Calculated properties

## hydrogenated amorphous silicon carbide (SiC:H) with 42% H (modelled as Si40C44H60), reaction Si-Si + HF → Si-F + H-Si of one molecule with one Si-Si bond, at one 2.4 Å bond picked as typical, with the attacked Si bonded to 1 H, 1 C and 2 Si, and the leaving Si to 3 C and 1 Si at angles of 89°, 111° and 119° to the bond
r²SCAN+rVV10 results
remark: the glass is a bond-switching model
computed gamma-point energy gap of the simulation cell before exposure to the molecule: 3.16 eV
computed Γ–Γ gap of the periodic cell at the reactant-complex geometry: 3.15 eV
computed HOMO–LUMO gap of the product cell at Γ: 3.16 eV

## CH2C(O)CHCCH(a) → CH2CCHCCH(a) + O(a) on IrAl(110)-Al/Ir
r²SCAN+rVV10//rev-vdW-DF2 results
remark: the same calculation in rev-vdW-DF2 missed its lab check
ETS − EIS, with the adsorbed reactant as initial state: 1.48 eV

## clean (111) surface of copper, reaction HfCp(NMe2)3 → C11H22HfN3* + H* (by C-H scission; HfCp(NMe2)3 = (cyclopentadienyl)tris(dimethylamido)hafnium) at a full inhibitor layer of hexafluoroacetylacetone (enol) (bound by Hhfac → C5HO2F6* + ½ H2; 2.7 per nm²), less one molecule per cell,, in-plane cell area 1.48 nm², pressure of the gas 10 Pa
transition-state theory on rev-vdW-DF2//r²SCAN+rVV10 results
remark: not checked against measurements; a product has no bond to the surface, and might desorb; an unconfirmed saddle; the inhibitors move aside, over an unknown barrier; with estimated vibrations
lg(k_rev/s⁻¹), T = 250 °C: 8.5

## C₃≡Si• centre near the nitrided SiO2/4H-SiC interfaces on the polar faces, 0.7 Å into the 4H-SiC from interface 1, the Si face, (0001), of 4H-SiC against nitrided SiO2, total charge 0, reaction: Si-H → bare Si + H on a nearby anion
HSE06 + transition-state theory with a kT/h prefactor results
remark: one path at one site in one model; this method missed its lab check
log10 of the ZPE-corrected forward rate constant in s⁻¹ at 125 °C: -34.4
log10 of the ZPE-corrected forward rate constant in s⁻¹ at 400 °C: -14.9
log10(k_rev/s⁻¹) with zero-point energy correction at 125 °C: 10.5
log10(k_rev/s⁻¹) with zero-point energy correction at 400 °C: 11.7

## gallium phosphide (GaP) (#216), coherent twin interface on the (111) plane, ortho-twin, ε∥ = −2% (biaxial)
PBEsol on r²SCAN geometries results
remark: not checked against measurements
fault energy per unit area: 7.6 mJ/m²

## coincidence interface of Ru(0001) with Ta-terminated WC-type TaN(0001), 16:13 surface unit cells, twist angle 13.9°, in-plane strain in TaN of 2.2% and 2.2%
r²SCAN+rVV10 results
remark: not checked against measurements; an idealized interface
work of separation for cohesive failure in the Ru, leaving its interfacial layer bonded to the other side: 5.68 J m-2

## amorphous Si4O5N2, one H2O molecule, at one cell's lowest site, centred 2.66 Å from the nearest atom of the undisturbed glass, closest contact H to O 2.11 Å
r²SCAN on r²SCAN+rVV10 geometries results
remark: not checked against measurements; a learned potential made the glass; for the intact gas, which may also react with the glass
ΔE_sol (free gas → dissolved state, negative if exothermic): -0.48 eV

## bare α-quartz SiO2(0001), closed by siloxane bridges, reaction BCl3 → BCl2* + Cl* (dissociative adsorption), 1.44 nm² cell
transition-state theory on HSE06-D3(BJ)//r²SCAN+rVV10 with a CCSD(T) cluster correction results
remark: r2SCAN+rVV10 missed its lab check on barriers; may be largely strain
common logarithm of the reaction rate in s⁻¹ per open site under 1 Torr of reactant gas at 100 °C: -42.6
common logarithm of the reaction rate in s⁻¹ per open site under 1 Torr of reactant gas at 200 °C: -33.4
common logarithm of the reaction rate in s⁻¹ per open site under 1 Torr of reactant gas at 300 °C: -27.4
common logarithm of the reaction rate in s⁻¹ per open site under 1 Torr of reactant gas at 400 °C: -23.1
log10 k for the surface reaction of the adsorbed reactant (k in s⁻¹, 100 °C): -36.5
log10 k for the surface reaction of the adsorbed reactant (k in s⁻¹, 200 °C): -26.4

## wurtzite AlN with Mg on 12.5% of the cation sites and Ti on 12.5% of the cation sites, stress-free, one quasi-random Al36Mg6Ti6N48 cell
PBEsol results
remark: the same calculation in r2SCAN+rVV10 missed its lab check
piezoelectric coupling coefficient kt^2: 13.4 %

## zirconium nitride (ZrN) (#225), Sn solute, rich limits from the elemental reference phases or the onset of spontaneous vacancy formation, neglecting secondary compound phases
optB86b-vdW on r²SCAN geometries results
remark: not checked against measurements
equilibrium interstitial diffusion activation energy Q in the Zr-rich limit, measured from its lowest-energy site: 9.22 eV
equilibrium interstitial diffusion activation energy Q in the N-rich limit, measured from its lowest-energy site: 12.04 eV

## neutral He atom interacting with a neutral Tc atom in vacuum, lowest state found, impact parameter b = 0, vs. Ecm
scalar-relativistic CCSD(T) results
remark: not checked against measurements
minimum approach distance at an energy of 1 eV: 1.907 Å
minimum approach distance at an energy of 3 eV: 1.454 Å
minimum approach distance at an energy of 10 eV: 1.125 Å
minimum approach distance at an energy of 30 eV: 0.881 Å
minimum approach distance at an energy of 100 eV: 0.631 Å
minimum approach distance at an energy of 300 eV: 0.4424 Å

## amorphous Si2N2O surface terminated with 1.7 NH2, 3.4 OH and 3.4 NH groups per nm², reaction O-H* + Hf(NEtMe)4 → O-Hf(NEtMe)3* + HNEtMe (Hf(NEtMe)4 = tetrakis(ethylmethylamido)hafnium), in-plane cell area 1.18 nm², pressure of the gas 10 Pa
transition-state theory on optB88-vdW//r²SCAN+rVV10 results
remark: r2SCAN+rVV10 missed its lab check on sticking probabilities; an upper limit; its edge-sharing tetrahedra may be unusually reactive; no saddle was found; one patch of a glass that a learned potential made; the slab has a lower form
lg of the reactive collision probability at the surface at 250 °C: 0.0

## single Ti vacancy in amorphous Ti42C17N41, arithmetic mean over sites
PBEsol on r²SCAN geometries results
remark: not checked against measurements; a learned potential made the glass; sites were chosen for an easy hop of the host's atom
E_vac^f (reference: elemental bulk Ti): 4.25 eV

## gaseous AlH2(NHtBu), name: (tert-butylamido)dihydridoaluminium
ωB97M-V//ωB97X-D3(BJ) results
remark: the ion is at best metastable
Al-centred 3p character of the orbital holding the additional electron in the structurally relaxed anion: 63 %
Al-centred 3s character of the orbital holding the additional electron in the structurally relaxed anion: 12 %
N-centred 2p character of the orbital holding the additional electron in the structurally relaxed anion: 8 %
H-centred 1s character of the orbital holding the additional electron in the structurally relaxed anion: 6 %
fraction of the excess-electron orbital not spanned by the occupied free-atom shells at the anion equilibrium geometry: 8 %
root-mean-square radius of the excess electron's orbital at the optimized anion geometry: 2.4 Å

## non-crystalline InGaZnO4 formed by cooling at 270 kelvin per picosecond, O atom (bonded to 1 In and 2 Zn at 1.89 to 2.08 Å), quenched structure 6, no defects
r²SCAN with semicore states results
remark: such values missed their lab check; a learned potential made the glass
¹⁷O C_Q: 4.49 MHz

## gas-phase dissociative electron attachment e⁻ + AlMe(NH2) → AlMe + NH2⁻
CCSD(T)//ωB97X-D3(BJ) results
remark: not checked against measurements
thermochemical threshold Eth(0 K): 2.22 eV

## gas-phase reaction [InH2Et]2 → 2 InH2Et
r²SCAN-D4//PBE0-D3(BJ) results
remark: not checked against measurements
heat of dissociation at 298 K: 110.8 kJ mol⁻¹

## clean (110) surface of tungsten, reaction [S]* + SiH2I2 → I* + [S]SiH2I* at a full inhibitor layer of butanethiol (bound by BuSH → C4H9* + S* + ½ H2; 2.7 per nm²), in-plane cell area 1.48 nm², pressure of the gas 10 Pa
transition-state theory on r²SCAN+rVV10 results
remark: not checked against measurements; the product can fall back, so it assumes a further step that takes 1 s; with estimated vibrations
log10(r_net / s⁻¹) per site at 250 °C, competing reactions neglected: -11.0
log10(r_net / s⁻¹) per site at 400 °C, competing reactions neglected: -11.6
log10(r_net / s⁻¹) per site at 550 °C, competing reactions neglected: -11.9

## CCC(CH3)CO on the (10-15) surface of ruthenium
rev-vdW-DF2 results
adsorbate net charge from Bader charge analysis: -1.30 e
Δφ on adsorption at 1.35 nm² per adsorbate: -0.06 eV
highest harmonic wavenumber of the adsorbate: 3033 1/cm

## Si2N2O on Si(001), model's 4 N atoms bonded to two Si and one H in the amorphous Si2N2O in a stack
PBEsol on HSE06 geometries results
remark: atoms' shifts narrowly missed their lab check; one small model of the interface
average initial-state binding-energy shift ΔEB of the N 1s level from its mean in the interior of the amorphous Si2N2O: -0.02 eV
lower end of the range of initial-state N 1s binding energy shifts from the average line inside the amorphous Si2N2O: -0.17 eV
upper end of the range of initial-state N 1s binding-energy shifts from the average line inside the a-Si2N2O: 0.26 eV

## amorphous HfO2 with 6.7 OH per nm², Hf atom (in C8H25HfN4; bonded to 4 N, and to 2 O of the surface) of reacted Hf(NMe2)4 (turned into C8H25HfN4 (with H from the slab, on Hf and O)), coverage 0.84 per nm²
HSE06 ΔSCF on r²SCAN+rVV10 geometries results
remark: its lab check passed, but had no case like this; one small patch, and a learned potential made the glass; its calibration, in a metal, may not carry over; other products may be lower; less sure for a transition metal in a compound
EB(Hf 4f7/2) (adsorbate-free surface E_vac = 0, calibrated to one experimental line): 20.60 eV

## the aqueous cleavage of the Si-O bond of Si(OH)-O at a corner of the cube Si8O12, whose other corners bear H (a cluster model of SiO2) by HF2⁻, 3 further explicit waters, etchant at 1 mol/L, associative path
B3LYP-D4/C-PCM results
remark: this method missed its lab check
G(top) − G(bottom) at 25 °C for the two points that set the ωB97M-V barrier: 62.7 kJ mol⁻¹

## fourth transition state in the aqueous cleavage of the Si-N bond of Si(NH2)2(OH)-NHSiH3 (a cluster model of silicon nitride) by HF with HCl, 3 further explicit waters, etchant at 1 mol/L, its parts already together, associative path; at this point: 2 H transfers
B3LYP-D4/C-PCM results
silicon–nitrogen separation along the bond to the leaving group: 1.845 Å
abs(ν_imag): 623 1/cm

## bare α-Al2O3(0001), Ta atom (in C8H24N4Ta; bonded to 4 N, and to O of the surface) of reacted Ta(NMe2)5 (split into C8H24N4Ta (on Al and O) and C2H6N (on Al)), coverage 0.73 per nm²
HSE06 ΔSCF on r²SCAN+rVV10 geometries results
remark: its lab check passed, but had no case like this; its calibration, in a metal, may not carry over; other products may be lower; less sure, as electrons probably drifted into a level that the hole pulls down; less sure for a transition metal in a compound
EB(Ta 4f7/2) (adsorbate-free surface E_vac = 0, calibrated to one experimental line): 31.04 eV